Calculated properties

r²SCAN predicts that Rh3Cr2 in I4/mmm has a mean atoms-in-molecules (AIM) charge on Cr of 0.83 e and a mean atoms-in-molecules (AIM) charge on Rh of -0.55 e. r2SCAN+rVV10 predicts that TiKPSe5 in C2/m has a mean atoms-in-molecules (AIM) charge on K of 0.84 e, a mean atoms-in-molecules (AIM) charge on Ti of 1.72 e, a mean atoms-in-molecules (AIM) charge on P of 0.50 e and a mean atoms-in-molecules (AIM) charge on Se of -0.61 e.